crystal; case; theory; remark; result
Pca2₁ HfO2:N (3.12% anion-site substitution, 1.56% of O sites vacant for charge compensation); (001) thin film, ε_biaxial = 0%, Hf32O61N2 supercell, coherent switching via Pbcm with oxygen passing through the cation layers; HSE06 on r2SCAN+rVV10 geometries; -; computed band gap (at the transition state) 4.13 eV
polar orthorhombic (Pca21) HfO2 with In on 6.25% of the cation sites and compensating vacancies on 1.56% of the O sites; film orientation (001), biaxial strain 0%, one Hf30In2O63 SQS, switching path: uniform, via tetragonal; HSE06 on r2SCAN+rVV10 geometries; -; computed band gap (at the transition state) 5.13 eV
antipolar orthorhombic (Pbca) Hf0.5Zr0.5O2 with Al on 6.25% of the cation sites, Gd on 6.25% of the cation sites and compensating vacancies on 3.12% of the O sites; stress-free, one quasi-random Hf14Zr14Al2Gd2O62 cell; HSE06 on r2SCAN+rVV10 geometries; "not checked against measurements; 4f levels left out"; computed band gap (counting any defect levels) 5.47 eV
ZrO2 (orthorhombic, Pca21, polar) with 3.12% of the anions replaced by N and 3.12% by H; zero stress, Zr32O60N2H2 supercell, homogeneous switching with the polar and spacer layers exchanging roles; HSE06 on r2SCAN+rVV10 geometries; -; computed band gap (at the transition state) 4.87 eV
polar orthorhombic (Pca21) HfO2 with Sc on 6.25% of the cation sites and compensating vacancies on 1.56% of the O sites; film orientation (111), biaxial strain +1%, one Hf30Sc2O63 SQS, switching path: uniform, via tetragonal; HSE06 on r2SCAN+rVV10 geometries; the tetragonal structure is distorted; computed band gap (at the transition state) 5.67 eV
a bilayer of SnSSe (Se-Sn-S from the bottom) on GaSe in AbbA CaB stacking; sites lettered from the bottom, anions in capitals, strained to a common lattice; DFT (LDA); not checked against measurements; computed band gap 0.50 eV
zinc blende Zn0.67Mg0.33O with S on 4.17% of the anion sites; stress-free, one quasi-random Zn32Mg16O46S2 cell; DFT-r2SCAN; the same calculation in HSE06 missed its lab check; computed band gap (counting any defect levels) 1.89 eV
layered hexagonal (held flat) AlN with Mg on 16.7% of the cation sites and Hf on 16.7% of the cation sites; clamped to the wurtzite phase's (0001) plane at +3% biaxial strain, one quasi-random Al32Mg8Hf8N48 cell; HSE06 on r2SCAN+rVV10 geometries; this method missed its lab check; computed band gap (counting any defect levels) 2.05 eV
AlN in the NaCl (B1) structure containing 12.5% zinc and 4.17% tungsten on the metal sites; zero external stress, random alloy modelled by one Al40Zn6W2N48 SQS; DFT-PBEsol; the same calculation in HSE06 missed its lab check; computed band gap (counting any defect levels) 0.97 eV
Ruddlesden-Popper Sr5Ti4O13 with 2 Zr for Ti in 2 formula units; lowest arrangement found, stress-free, space group Cc; DD-PBE0 on r2SCAN+rVV10 geometries; not checked against measurements; computed band gap 3.59 eV
wurtzite ZnO doped with 8.33% Cd on the cation sites; (0001) thin film under +1% biaxial strain, one quasirandom Zn44Cd4O48 supercell; HSE06 on r2SCAN+rVV10 geometries; this method missed its lab check; computed band gap (counting any defect levels) 2.36 eV
zinc blende ZnO doped with Ga on 8.33% of cation sites, charge-compensated by cation vacancies on 4.17% of cation sites; zero external stress, random alloy modelled by one Zn42Ga4O48 SQS; HSE06 on r2SCAN+rVV10 geometries; this method missed its lab check; computed band gap (counting any defect levels) 2.18 eV
AbC/AcB structure of antiparallel (AP) bilayer CdBr2; registry given bottom first, anions in caps; HSE06 on r2SCAN+rVV10 geometries; not checked against measurements; computed band gap 4.31 eV
polar orthorhombic (Pca21) Hf0.5Zr0.5O2 with Y on 9.38% of the cation sites and V on 9.38% of the cation sites; stress-free, one quasi-random Hf13Zr13Y3V3O64 cell, uniform polarization reversal with the polar and spacer layers swapping roles; HSE06 on r2SCAN+rVV10 geometries; the polar phase is strongly distorted; computed band gap (at the transition state) 3.52 eV
tetragonal (P42/nmc) phase of HfO2 doped with Ba on 6.25% of cation sites, with 3.12% of the O sites vacant for charge compensation; on a (001) polar-phase template at -2% epitaxial strain, in its own energetically favored orientation, one Hf30Ba2O62 quasirandom configuration; DFT (LDA); "not checked against measurements; the tetragonal cell is distorted, and is tetragonal only on average"; computed band gap (counting any defect levels) 4.05 eV
tetragonal (P42/nmc) phase of ZrO2 doped with Nd on 6.25% of cation sites, with 1.56% of the O sites vacant for charge compensation; on a (001) polar-phase template at -2% epitaxial strain, in its own energetically favored orientation, one Zr30Nd2O63 quasirandom configuration; DFT (LDA); "not checked against measurements; 4f levels left out"; computed band gap (counting any defect levels) 3.94 eV
(Mg, Hf) co-doped layered hexagonal GaN with 16.7% Mg and 16.7% Hf on the cation sites, layers held flat; in-plane cell vectors of the wurtzite phase's (0001) plane scaled by 0% biaxial strain, one special quasi-random Ga32Mg8Hf8N48 cell; DFT-r2SCAN; the same calculation in HSE06 missed its lab check; computed band gap (counting any defect levels) 1.95 eV
polar orthorhombic (Pca21) Hf0.25Zr0.75O2 with Mg on 6.25% of the cation sites and compensating vacancies on 3.12% of the O sites; stress-free, single Zr23Hf7Mg2O62 special quasirandom structure, collective polarization reversal through the nonpolar tetragonal intermediate; HSE06 on r2SCAN+rVV10 geometries; -; computed band gap (at the transition state) 5.49 eV
wurtzite AlN with Si on 2.08% of the cation sites and C on 2.08% of the anion sites; stress-free, one quasi-random Al47SiCN47 cell, lowest unconstrained path found for polarization reversal in 48 formula units; HSE06 on r2SCAN+rVV10 geometries; -; computed band gap (at the transition state) 4.92 eV
polar orthorhombic (Pca21) ZrO2 with Ba on 6.25% of the cation sites and compensating vacancies on 3.12% of the O sites; on a (111) polar-phase template at -2% epitaxial strain, in its own energetically favored orientation, one Zr30Ba2O62 quasirandom configuration; HSE06 on r2SCAN+rVV10 geometries; not checked against measurements; computed band gap (counting any defect levels) 5.23 eV
antipolar o-Hf0.5Zr0.5O2 (Pbca); on a (101) polar-phase template at -1% epitaxial strain, in its own energetically favored orientation, one Hf16Zr16O64 quasirandom configuration; HSE06 on r2SCAN+rVV10 geometries; not checked against measurements; computed band gap 5.69 eV
layered hexagonal (held flat) GaN with Ca on 33.3% of the cation sites and Nb on 16.7% of the cation sites; stress-free, one quasi-random Ga24Ca16Nb8N48 cell; HSE06 on r2SCAN+rVV10 geometries; this method missed its lab check; computed band gap (counting any defect levels) 2.07 eV
tetragonal (P42/nmc) Hf0.5Zr0.5O2 with La on 6.25% of the cation sites and Ta on 6.25% of the cation sites; clamped to the polar phase's (001) plane at 0% biaxial strain, in its own lowest orientation, one quasi-random Hf14Zr14La2Ta2O64 cell; DFT (LDA); "not checked against measurements; the tetragonal cell is distorted, and is tetragonal only on average"; computed band gap (counting any defect levels) 3.76 eV
polar orthorhombic (Pca21) Hf0.5Zr0.5O2 with La on 6.25% of the cation sites, Gd on 6.25% of the cation sites and compensating vacancies on 3.12% of the O sites; stress-free, one quasi-random Hf14Zr14La2Gd2O62 cell; HSE06 on r2SCAN+rVV10 geometries; "not checked against measurements; 4f levels left out"; computed band gap (counting any defect levels) 5.32 eV